Simulation summary

crystal & symmetry & method & result \\
\hline
In2 Pd1 Rh3 Y2 & P3m1, #156 & r²SCAN & ⟨V_Bader⟩(Y) 15.1 Å^3; ⟨V_Bader⟩(Rh) 21.8 Å^3; ⟨V_Bader⟩(Pd) 21.6 Å^3; ⟨V_Bader⟩(In) 19.6 Å^3 \\
Al1 Ba2 F11 Sn2 & P32, #145 & r²SCAN & ⟨V_Bader⟩(Ba) 25.1 Å^3; ⟨V_Bader⟩(Al) 3.0 Å^3; ⟨V_Bader⟩(Sn) 21.6 Å^3; ⟨V_Bader⟩(F) 14.6 Å^3 \\
ScSnTaO6 & P42nm & r²SCAN & ⟨V_Bader⟩(Sc) 8.4 Å^3; ⟨V_Bader⟩(Sn) 9.8 Å^3; ⟨V_Bader⟩(Ta) 9.0 Å^3; ⟨V_Bader⟩(O) 13.4 Å^3 \\
Bi4 Mg1 O8 & P1, #1 & r²SCAN & ⟨V_Bader⟩(Bi) 17.8 Å^3; ⟨V_Bader⟩(Mg) 5.4 Å^3; ⟨V_Bader⟩(O) 15.7 Å^3 \\
ordered Na0.2Li0.8Cl & C2/m, #12 & r²SCAN & ⟨V_Bader⟩(Na) 8.4 Å^3; ⟨V_Bader⟩(Li) 3.7 Å^3; ⟨V_Bader⟩(Cl) 31.0 Å^3 \\
Zr8Sn2Sb & C2/m & r²SCAN & ⟨V_Bader⟩(Zr) 19.8 Å^3; ⟨V_Bader⟩(Sn) 29.8 Å^3; ⟨V_Bader⟩(Sb) 30.2 Å^3 \\
B4 Pu1 Ru1 & Cmmm, #65 & r²SCAN & ⟨V_Bader⟩(Pu) 16.3 Å^3; ⟨V_Bader⟩(Ru) 13.5 Å^3; ⟨V_Bader⟩(B) 7.9 Å^3 \\
Cu1 Ga2 Pt4 Y1 & R-3m, #166 & r²SCAN & ⟨V_Bader⟩(Y) 14.9 Å^3; ⟨V_Bader⟩(Pt) 21.1 Å^3; ⟨V_Bader⟩(Cu) 9.7 Å^3; ⟨V_Bader⟩(Ga) 11.8 Å^3 \\
Sr2InRhO5 & Cmc21 & r²SCAN & ⟨V_Bader⟩(Sr) 16.1 Å^3; ⟨V_Bader⟩(In) 13.0 Å^3; ⟨V_Bader⟩(Rh) 13.3 Å^3; ⟨V_Bader⟩(O) 13.4 Å^3 \\
Ba3Sb2(PO4)4 & C2/c & r²SCAN & ⟨V_Bader⟩(Ba) 24.2 Å^3; ⟨V_Bader⟩(Sb) 19.2 Å^3; ⟨V_Bader⟩(P) 2.8 Å^3; ⟨V_Bader⟩(O) 15.7 Å^3 \\
Ga1 Mg1 & Cmcm, #63 & r²SCAN & ⟨V_Bader⟩(Mg) 7.3 Å^3; ⟨V_Bader⟩(Ga) 32.2 Å^3 \\
Al2 La1 Pd3 & P6/mmm, #191 & r²SCAN & ⟨V_Bader⟩(La) 22.1 Å^3; ⟨V_Bader⟩(Pd) 23.6 Å^3; ⟨V_Bader⟩(Al) 8.4 Å^3 \\
SbTe & Imm2 & r2SCAN+rVV10 & ⟨V_Bader⟩(Sb) 29.4 Å^3; ⟨V_Bader⟩(Te) 38.0 Å^3 \\
Au2 Ba6 Zn1 & Fmmm, #69 & r2SCAN+rVV10 & ⟨V_Bader⟩(Ba) 40.5 Å^3; ⟨V_Bader⟩(Au) 43.0 Å^3; ⟨V_Bader⟩(Zn) 40.7 Å^3 \\
Fe1 Ir1 Sc4 & C2/c, #15 & r²SCAN & ⟨V_Bader⟩(Sc) 13.5 Å^3; ⟨V_Bader⟩(Fe) 26.1 Å^3; ⟨V_Bader⟩(Ir) 39.6 Å^3 \\
Ba1 Mg1 Sr1 & I4mm, #107 & r²SCAN & ⟨V_Bader⟩(Ba) 43.2 Å^3; ⟨V_Bader⟩(Sr) 38.8 Å^3; ⟨V_Bader⟩(Mg) 58.5 Å^3 \\
Na1 O8 P2 Sb1 & C2/m, #12 & r²SCAN & ⟨V_Bader⟩(Na) 9.5 Å^3; ⟨V_Bader⟩(Sb) 8.5 Å^3; ⟨V_Bader⟩(P) 2.9 Å^3; ⟨V_Bader⟩(O) 16.0 Å^3 \\
Cu1 Mn1 O1 Se1 & P4/nmm, #129 & r²SCAN & ⟨V_Bader⟩(Cu) 11.3 Å^3; ⟨V_Bader⟩(Mn) 14.3 Å^3; ⟨V_Bader⟩(O) 13.2 Å^3; ⟨V_Bader⟩(Se) 30.2 Å^3 \\
Cl8 Co1 Na6 & R-3m, #166 & r2SCAN+U & ⟨V_Bader⟩(Na) 9.2 Å^3; ⟨V_Bader⟩(Co) 10.9 Å^3; ⟨V_Bader⟩(Cl) 33.8 Å^3 \\
Au2 O7 Se2 & Pba2, #32 & r2SCAN+rVV10 & ⟨V_Bader⟩(Au) 17.2 Å^3; ⟨V_Bader⟩(Se) 14.6 Å^3; ⟨V_Bader⟩(O) 13.3 Å^3 \\
Ac1 Li1 O8 W2 & P-1, #2 & r²SCAN & ⟨V_Bader⟩(Li) 3.6 Å^3; ⟨V_Bader⟩(Ac) 21.2 Å^3; ⟨V_Bader⟩(W) 9.2 Å^3; ⟨V_Bader⟩(O) 15.6 Å^3 \\
Au1 P2 Pd1 Sr2 & P-6m2, #187 & r²SCAN & ⟨V_Bader⟩(Sr) 18.4 Å^3; ⟨V_Bader⟩(Pd) 23.3 Å^3; ⟨V_Bader⟩(Au) 26.1 Å^3; ⟨V_Bader⟩(P) 24.6 Å^3 \\
Cu6TiGeSe8 & F-43m & r²SCAN & ⟨V_Bader⟩(Cu) 14.7 Å^3; ⟨V_Bader⟩(Ti) 11.5 Å^3; ⟨V_Bader⟩(Ge) 16.9 Å^3; ⟨V_Bader⟩(Se) 28.0 Å^3 \\
C17H18O2 & P21 & r2SCAN+rVV10 & ⟨V_Bader⟩(C) 9.4 Å^3; ⟨V_Bader⟩(H) 6.8 Å^3; ⟨V_Bader⟩(O) 19.5 Å^3 \\
Ba6 Br3 P2 Rh1 & C2/m, #12 & r2SCAN+rVV10 & ⟨V_Bader⟩(Ba) 29.6 Å^3; ⟨V_Bader⟩(Rh) 38.6 Å^3; ⟨V_Bader⟩(P) 42.1 Å^3; ⟨V_Bader⟩(Br) 43.2 Å^3 \\
Co1 Rh1 Ti2 & P4/mmm, #123 & r²SCAN & ⟨V_Bader⟩(Ti) 9.8 Å^3; ⟨V_Bader⟩(Co) 16.6 Å^3; ⟨V_Bader⟩(Rh) 20.1 Å^3 \\
C18H14O2 & P-1, #2 & r2SCAN+rVV10 & ⟨V_Bader⟩(C) 10.2 Å^3; ⟨V_Bader⟩(H) 6.1 Å^3; ⟨V_Bader⟩(O) 16.7 Å^3 \\
C2 S1 Sb1 V4 & P-6m2, #187 & r²SCAN & ⟨V_Bader⟩(V) 8.9 Å^3; ⟨V_Bader⟩(C) 11.5 Å^3; ⟨V_Bader⟩(Sb) 23.4 Å^3; ⟨V_Bader⟩(S) 17.3 Å^3 \\
Al5 La2 Zn12 & R-3m, #166 & r²SCAN & ⟨V_Bader⟩(La) 22.4 Å^3; ⟨V_Bader⟩(Zn) 17.2 Å^3; ⟨V_Bader⟩(Al) 13.7 Å^3 \\
ordered Ta0.5Nb0.5Te2 & P1, #1 & r2SCAN+rVV10 & ⟨V_Bader⟩(Ta) 16.1 Å^3; ⟨V_Bader⟩(Nb) 15.3 Å^3; ⟨V_Bader⟩(Te) 32.1 Å^3 \\
Li2 Mg8 Ni1 & C2/m, #12 & r²SCAN & ⟨V_Bader⟩(Li) 3.9 Å^3; ⟨V_Bader⟩(Mg) 18.9 Å^3; ⟨V_Bader⟩(Ni) 56.3 Å^3 \\
Ag2CuGaF6 & P21/c & r²SCAN & ⟨V_Bader⟩(Ag) 18.4 Å^3; ⟨V_Bader⟩(Cu) 11.4 Å^3; ⟨V_Bader⟩(Ga) 6.5 Å^3; ⟨V_Bader⟩(F) 12.0 Å^3 \\